Simulation summary

## otherwise clean GaN(10-10) at ε_∥ = −3.0%, reaction CH3* + H* → CH4(g) (recombinative desorption) at two bonded surface atoms (Ga-CH3 and N-H), in-plane supercell area 1.24 nm²
RPBE//r2SCAN+rVV10 results
remark: not checked against measurements
reaction energy to the separated products: 1.15 eV
surface reaction energy excluding product desorption: 1.28 eV
ΔE_des of the gaseous product: -0.13 eV

## the gas-phase reaction Ti(OMe)4(py) → Ti(OMe)4 + pyridine, py: pyridine
a collision-limit estimate on PBE0-D3(BJ) results
remark: not checked against measurements; at the collision or kT/h limit
upper limit of log10 k∞ (k∞ in s⁻¹) at 200 °C: 13.0

## amorphous Si3N4 with areal densities of 4.3 × 10¹⁴ NH2/cm² and 4.3 × 10¹⁴ NH/cm², Cl atom (bonded to Si; accepting an H bond from N) of intact adsorbed SiH2Cl2, adsorbed at a surface density of 0.86 × 10¹⁴ per cm²
HSE06 ΔSCF on r2SCAN+rVV10 geometries results
remark: its lab check passed, but had no case like this; one small patch, and a learned potential made the glass; the surface is metastable, as it has a lower form
Cl 2p3/2 XPS binding energy referred to the vacuum level of the surface before adsorption and calibrated to a single measured peak: 202.48 eV

## reaction [Cu(C2H7NO)(H2O)2]⁺ ⇌ [Cu(C2H7NO)(OH)] + H2O + H⁺ in aqueous solution, ligand, in any protonation state: ethanolamine
ωB97M-V/C-PCM//B3LYP-D4 with no outer waters and a literature proton hydration energy results
remark: the same calculation in ωB97M-V/SMD missed its lab check
acid dissociation constant (pKa) at 25 °C: 6.5

## baddeleyite-type hafnia, arsenic incorporated on the hafnium sublattice, N↑ − N↓ equivalent to 1 μB at q = -2 and 0 μB at q = -3
HISS results
remark: one charge is never the lowest (negative U); the same atoms are lower as another defect; such values missed their lab check
vertical photoionization energy for electron emission from charge state -3: 2.06 eV

## gaseous VO(NH2)2, name: diamidooxovanadium
ωB97M-V//ωB97X-D3(BJ) results
remark: not checked against measurements; unsure, as CCSD(T) disagrees
vertical ionization potential: 8.31 eV
adiabatic ionization energy: 8.02 eV

## V_O–2H complex near the interface of a-Al2O3 on a-In3GaZn2O8, at a depth of 0.4 Å in amorphous Al2O3 from interface 2
HSE06 results
remark: one site in one model; the passivant doesn't stay bonded at the defect; the defect moves or rebonds away from this site; its depth differs with its charge
net spin moment, q = +4: 0.00 μ_B

## the aqueous cleavage of the Si-Si bond of SiHF2-SiH3 (a cluster model of silicon) by HF2⁻, 3 further explicit waters, etchant at 1 mol/L, associative path
LC-ωPBE-D3(BJ)/SMD//B3LYP-D4 results
remark: this method missed its lab check
G_rel of the reactant complex (RC) at 25 °C, with the infinitely separated reactants set to zero: 18.3 kJ/mol
ΔG_TS1 relative to the sum of the isolated reactants (Si–F bond making, T = 25 °C): 19.4 kJ/mol
free energy of intermediate 1 (adduct) at 25 °C with respect to the separated reactants: -1.4 kJ/mol
free energy of the second transition state (Si–F bond formation and hydrogen transfer) with respect to the isolated reactants at 25 °C: 31.0 kJ/mol
G(INT2, adduct) − G(separated reactants) at 25 °C: 30.2 kJ/mol
Gibbs energy of the third transition state relative to the separated reactants (Si-Si breaks, 25 °C): 80.1 kJ/mol

## low quartz (silica), boron at an interstitial site, charge +2, spin 1/2, about C1 symmetry, nucleus: O with 1 B at 1.48 Å and 2 Si at 1.77 to 1.79 Å, 1.48 Å from the atom with the most spin
HSE06 results
remark: this charge is never the stable one
PAW-sphere p spin population of the atom: 0.010 electrons

## carbon-doped oxide (SiCOH) with two CH3 for every three Si (amorphous Si27C18O45H54 model), reaction Si-CH3 + H2S → Si-SH + CH4 of one molecule with one Si-CH3 bond, attack on Si bonded to 3 O and 1 C, cleaving one 1.84 Å bond to C that carries 3 H and 1 Si, at 109°, 112° and 112° to that bond, site chosen for low TS energy
rev-vdW-DF2 on r2SCAN+rVV10 geometries results
remark: the same calculation in r2SCAN+rVV10 missed its lab check on reaction energies; the glass is a bond-switching model
energy change on reaction (starting from the free gas and the empty glass, by-product lost to the gas phase, negative if energetically favoured): -0.69 eV

## amorphous phase of In-Ga-Zn-O with 1:1:2 cation stoichiometry, O atom (bonded to 1 In and 2 Zn; 2.76 Å from the defect) at interstitial H (charge +1; as a hydroxyl; nearest metals Zn at 2.3 Å, Zn at 2.6 Å, Zn at 2.6 Å, In at 2.7 Å and In at 2.8 Å)
r²SCAN results
remark: such values missed their lab check; a learned potential made the glass
¹⁷O quadrupolar coupling constant C_Q: 5.48 MHz
EFG asymmetry parameter η: 0.54

## low-density non-crystalline InGaZnO4 (mass density 5.53 g/cm³), O atom (neighbours Ga at 1.85 Å (which has 4 O), In at 2.07 Å (4 O), In at 2.16 Å (5 O); 2.84 Å from the defect) at an O vacancy (charge +2; the missing O was bonded to 1 In, 1 Ga and 1 Zn; nearest metals Ga at 1.8 Å, Zn at 1.8 Å, In at 2.2 Å, Zn at 2.8 Å and Zn at 3.3 Å), 1 eV broadening applied, energy calibrant: measured ZnO peak
r2SCAN with half a core hole results
remark: such values missed their lab check; a learned potential made the glass
O K-edge onset energy (σ = 0.25 Mb): 531.09 eV
E_centroid (O K-edge XAS, 528–548 eV): 538.81 eV
location of the 1st of 4 maxima in the O K-edge absorption cross-section: 533.0 eV
E_peak (O K-edge XAS, 2nd of 4 peaks): 538.0 eV
position of the 3rd of 4 oxygen K-edge X-ray absorption peaks: 541.6 eV
energy of the 4th of 4 peaks in the oxygen K-edge X-ray absorption spectrum: 544.4 eV

## SiHF adsorbed on Si-terminated Mo5Si3(110)
optB88-vdW//rev-vdW-DF2 results
remark: the same calculation in rev-vdW-DF2 missed its lab check
formation energy (gas-phase references: HF, SiH4, H2): -2.01 eV

## dissociation of Ni(C2H4)⁺ into Ni⁺ and C2H4 in the gas phase
ωB97M-V//ωB97X-D3(BJ) results
remark: not checked against measurements; unsure, as CCSD(T) disagrees
0 K dissociation energy: 2.15 eV

## Cr-doped monoclinic HfO2 (P21/c) with Cr on 18.8% of cation sites and charge-compensating vacancies on 4.69% of O sites, unstressed, disorder represented by a single Hf26Cr6O61 quasirandom cell
PBEsol results
remark: not checked against measurements
shortest pseudocubic lattice parameter: 5.071 Å
pseudocubic lattice parameter b_pc, with a_pc ≤ b_pc ≤ c_pc: 5.115 Å
largest of the three pseudocubic cell lengths: 5.243 Å

## aqueous etch step in which acetic acid breaks the Ge-O bond of the GeO2 model cluster Ge(OH)3-OGe(OH)3, plus 3 explicit H2O, etchant conc. 1 M, proceeding associatively
ωB97M-V/SMD//B3LYP-D4 results
remark: this method missed its lab check; the change with temperature is unreliable
free energy of activation ΔG_act (80 °C, max. rise from reactants or any prior minimum): 62.3 kJ/mol
log10(k_Eyring/s⁻¹) per bond at 80 °C with 1 mol/L etchant: 3.7

## 5-layer stack of BN in Ab Bc Ab Ca Ac stacking, anion positions in capital letters, lowest atomic plane first
r2SCAN+rVV10 results
separation of the closest atomic planes of layers 1 and 2 (numbered bottom to top): 3.277 Å
separation of the closest atomic planes of layers 2 and 3 (numbered bottom to top): 3.263 Å
separation of the closest atomic planes of layers 3 and 4 (numbered bottom to top): 3.262 Å
separation of the closest atomic planes of layers 4 and 5 (numbered bottom to top): 3.285 Å

## reaction Ru(tmm)(CO)3(g) + 2 N2H4(g) → Ru(s) + 2 C2H4(g) + 3 CO(g) + 3 H2(g) + 2 N2(g), tmm: trimethylenemethane
rev-vdW-DF2 results
remark: this method missed its lab check, putting depositions too far uphill
reaction energy without zero-point or thermal corrections: 2.27 eV
reaction free energy at 200 °C with each gas at 1 bar: -3.45 eV
reaction free energy at 300 °C with each gas at 1 bar: -4.42 eV
reaction free energy at 400 °C with each gas at 1 bar: -5.40 eV

## polar orthorhombic (Pca21) HfO2 with Ti on 6.25% of the cation sites, (111) film with ε_xx = ε_yy = 0% in the film plane, one Hf30Ti2O64 SQS supercell, homogeneous reversal via space group Pbcm, O atoms traversing the cation planes
r2SCAN+rVV10 results
remark: this method missed its lab check; real films switch at far lower fields
E_c (intrinsic, max. path slope, forward): 16.6 MV/cm
E_c,int from the path's maximum slope, backward direction: 17.1 MV/cm

## the gas-phase reaction SiCl(CH3)3 + Si(OH)(OSiH3)3 → Si(OH)(CH3)3 + SiCl(OSiH3)3, second reactant: a molecular model of a lone silanol; surface modeled: silica
PW6B95-D3(BJ)//ωB97X-D3(BJ) results
remark: not checked against measurements; a lower saddle may exist
enthalpic barrier at 298 K from infinitely separated reactants along the singlet reaction path: 87.1 kJ/mol

## pristine Si(100) in the p(2×2) asymmetric-dimer structure, gain peak (mostly the antisymmetric C-H stretch of CH3 bonded to N; the lower in wavenumber of 2 such) in the infrared difference spectrum (after less before, reacting groups only, field normal to the surface, 20 cm-1 line width) of the step SiMe3(NMe2) → SiMe3* + NMe2*, 1.2 nm² per periodic cell
r2SCAN+rVV10 results
remark: the product may have lower forms
harmonic frequency: 2998 1/cm

## bulk Ge (Fd-3m) containing N_Ge defects at a site fraction of 0.781% (3.4×10²⁰ cm⁻³), periodic charge-neutral doping, pristine r2SCAN lattice constants, SOC not included, using the L-valley conduction band edge
r²SCAN results
remark: not checked against measurements
doping-induced valence band edge shift (aligned at the host cores): -0.035 eV
band-unfolding weight of the VBM state: 95 %
proportion of the VBM wavefunction residing on N: 0.9 %
doping-induced conduction band edge shift (aligned at the host cores): -0.007 eV
unfolded weight at the conduction band edge E_c: 89 %
CBM weight on N: 0.5 %

## HfZrO4 [Pc], Pt on Hf's site, net spin 1 μB at charge -5 and 0 μB at charge -6
DD-r2SCAN results
remark: it has rearranged away from the named sites; one charge is never the lowest (negative U); an unsure charge correction; the host also self-traps holes; such values missed their lab check
emission FWHM at 0 K for hole capture in charge state -6: 0.46 eV

## amorphous In-Zn oxide (In:Zn = 1:1), In atom (bonded to 5 O and 1 H; to 6 O without the defect; 2.24 Å from the defect) at an O vacancy holding two H (charge +2; as one H on metal and a hydroxyl; the missing O was bonded to 3 In and 1 Zn; nearest metals Zn at 1.9 Å, In at 2.2 Å, In at 2.2 Å, In at 2.7 Å and Zn at 3.3 Å)
r²SCAN results
remark: such values missed their lab check, which had only other elements; a learned potential made the glass; the structure isn't a minimum in HSE06
¹¹⁵In quadrupolar coupling constant C_Q: -165 MHz
EFG asymmetry parameter η: 0.40